| crystal | theory | remark | log10 of the backward rate constant in s⁻¹ (300 °C, per site at unit coverages) |
|---|---|---|---|
| the reaction SiBrI2* → SiI2* + Br* on Si-terminated NbSi2(10-12) | harmonic transition-state theory on RPBE//rev-vdW-DF2 | the surface itself rearranges | 6.4 |
| decomposition of surface-bound BHCl to surface-bound BCl and hydrogen adatom on Ru(0001) | harmonic transition-state theory on r2SCAN+rVV10//rev-vdW-DF2 | the same calculation in rev-vdW-DF2 missed its lab check on barriers | 10.6 |